GGA-PBEsol run on monoclinic HfSn2GeO8 [#6] finished: min. optical phonon freq. at Γ (imag. as negative) = 44.08 1/cm
GGA-PBEsol run on tetragonal Ba2ZrSnO6 [#123], ε_biax = +1.2% in the (110) plane finished: min. optical phonon freq. at Γ (imag. as negative) = 73.48 1/cm, ⟨ε_∞⟩ = 4.718, long-wavelength index of refraction (isotropic average) = 2.172
GFN1-xTB (tight binding) run on hexagonal WS2 (tungsten disulfide) [#194], ε_biax = -1.2% in the (0001) plane finished: min. optical phonon freq. at Γ (imag. as negative) = 23.12 1/cm
LDA+U run on Cs2AuCuO4 [Amm2] finished: min. optical phonon freq. at Γ (imag. as negative) = 56.64 1/cm
MACE-MPA-0 (machine-learned potential) run on orthorhombic Al2B2N3P [#38] finished: min. optical phonon freq. at Γ (imag. as negative) = -124.8 1/cm
PET-MAD-S 1.6+D3(BJ) (machine-learned potential) run on ferroelectric LiTaO3 [R3c], +2.25% biaxial strain in the (0001) plane finished: min. optical phonon freq. at Γ (imag. as negative) = 136.0 1/cm
PET-OMat-S (machine-learned potential) run on trigonal SnSi5C6 [#156] finished: min. optical phonon freq. at Γ (imag. as negative) = 95.73 1/cm
EAM (force field) run on monoclinic TaW5Mo2 [#6] finished: min. optical phonon freq. at Γ (imag. as negative) = 81.81 1/cm
PBE+D3(BJ) run on hexagonal B4N3P [#187] finished: min. optical phonon freq. at Γ (imag. as negative) = -496.0 1/cm
PBE+D3(BJ) run on α-tin monoxide, +1.6% biaxial strain in (100), no Poisson relaxation finished: min. optical phonon freq. at Γ (imag. as negative) = 107.3 1/cm
GGA-PBE run on rutile-type zirconia, ε_biax = +3.6% in the (001) plane finished: min. optical phonon freq. at Γ (imag. as negative) = 112.1 1/cm
LDA run on rhombohedral LuAlO3 (LuAP) [#155] finished: min. optical phonon freq. at Γ (imag. as negative) = 141.3 1/cm, ⟨ε_∞⟩ = 3.982, long-wavelength index of refraction (isotropic average) = 1.995, birefringence (n_e − n_o) = -0.073 [lab value: LuAlO3 (Pnma): refractive index = 1.94 (298 K, Ce-activated)]
SevenNet-0 (machine-learned potential) run on tetragonal BaLaAlO4 [#107], lattice parameters set to SrLaAlO4 values finished: min. optical phonon freq. at Γ (imag. as negative) = 108.0 1/cm
LDA run on monoclinic SnGe2S3 [#8] finished: min. optical phonon freq. at Γ (imag. as negative) = 71.48 1/cm
PET-OMAD-S+D3(BJ) (machine-learned potential) run on rhombohedral Al2TeSe [#160] finished: min. optical phonon freq. at Γ (imag. as negative) = 21.59 1/cm
SevenNet-l3i5 (machine-learned potential) run on rhombohedral SnGeS2 [#166] finished: min. optical phonon freq. at Γ (imag. as negative) = -106.8 1/cm